First-principles data

GGA-PBE run on CN4Nb5 [P-6m2, No. 187] (remark: doubtful: it includes the strain energy of another functional's geometry) finished: formation energy per atom = -0.99 eV per atom
PET-OMat-S (machine-learned potential) run on GaAlN2 [I41/amd] finished: formation energy per atom = -0.64 eV per atom
AM05 run on C5MoNb2Ta2 [R-3m, No. 166] (remark: doubtful: it includes the strain energy of another functional's geometry) finished: formation energy per atom = -0.49 eV per atom
GGA-PBEsol run on AlCMo2 MAX phase (remark: doubtful: it includes the strain energy of another functional's geometry) finished: formation energy per atom = -0.21 eV per atom